First-principles data

B2 cobalt monoaluminide, +4.5% shear strain between [001] and [110] by MEAM (force field) → lowest optical phonon at the zone centre (negative if imaginary) 263.3 cm⁻¹
rhombohedral Mg$_{3}$Cd$_{4}$Se$_{2}$Te$_{5}$ (space group R3m, #160) by PET-MAD-S 1.6+D3(BJ) (machine-learned potential) → lowest optical phonon at the zone centre (negative if imaginary) 17.47 cm⁻¹
rhombohedral GaInPSb (space group R3m, #160) by DFT-r2SCAN → lowest optical phonon at the zone centre (negative if imaginary) 46.13 cm⁻¹
tetragonal Al$_{4}$P$_{3}$As (space group I$\bar{4}$2m, #121), -1.2% uniaxial strain along [001] by DFT-r2SCAN → lowest optical phonon at the zone centre (negative if imaginary) 136.4 cm⁻¹, mean lattice thermal conductivity at 300 K 51.03 W/(m K), lattice thermal conductivity across the c axis at 300 K 52.66 W/(m K), lattice thermal conductivity along the c axis at 300 K 47.78 W/(m K), mean lattice thermal conductivity at 300 K with a single isotope of each element 51.03 W/(m K)
orthorhombic ScGe$_{2}$ (scandium digermanide) (space group Cmcm, #63), +1.2% uniaxial strain along [001] by DFT-r2SCAN → lowest optical phonon at the zone centre (negative if imaginary) 84.71 cm⁻¹
tetragonal NbTaHf$_{2}$Ge$_{2}$ (space group P$\bar{4}$m2, #115) by PET-MAD-S 1.6 (machine-learned potential) → lowest optical phonon at the zone centre (negative if imaginary) 82.41 cm⁻¹
tetragonal AlZn$_{2}$LiSe$_{4}$ (space group I$\bar{4}$, #82) by DFT-PBEsol → lowest optical phonon at the zone centre (negative if imaginary) 70.48 cm⁻¹, mean electronic relative permittivity 6.193, long-wavelength refractive index (mean over directions) 2.489, birefringence (extraordinary less ordinary index) -0.005
rhombohedral CrVO$_{2}$ (space group R$\bar{3}$m, #166), on the lattice of VMoO2 by SevenNet-l3i5 (machine-learned potential) → lowest optical phonon at the zone centre (negative if imaginary) -159.7 cm⁻¹
orthorhombic Ag$_{2}$GeTe$_{2}$S (space group Cmc2$_{1}$, #36), at 2 GPa by PET-OMat-S+D3(BJ) (machine-learned potential) → lowest optical phonon at the zone centre (negative if imaginary) 18.64 cm⁻¹
rhombohedral BiLaCa$_{2}$O$_{6}$ (space group R$\bar{3}$, #148) by AM05 → lowest optical phonon at the zone centre (negative if imaginary) 123.6 cm⁻¹
rhombohedral Al$_{3}$Ga$_{2}$N$_{5}$ (space group R3m, #160) by MACE-MPA-0 (machine-learned potential) → lowest optical phonon at the zone centre (negative if imaginary) 91.56 cm⁻¹
monoclinic PdKCs$_{2}$Cl$_{5}$F (space group Cm, #8) by SevenNet-l3i5 (machine-learned potential) → lowest optical phonon at the zone centre (negative if imaginary) 37.40 cm⁻¹